DFT results

Within PET-MAD-S 1.6 (machine-learned potential), In₆WO₁₂ (No. 148) (+0.75% biaxial strain in the (11-20) plane) is found to have a total energy per atom referenced to zero strain of 1.132 meV atom⁻¹ and a mean biaxial stress (tension positive) of 1.954 GPa.

HgGa₄As₄S (No. 160) (-2.4% biaxial strain in the (10-10) plane) was studied in PET-OMat-S (machine-learned potential), where its total energy per atom referenced to zero strain equals 10.78 meV atom⁻¹ and its mean biaxial stress (tension positive) equals -3.038 GPa.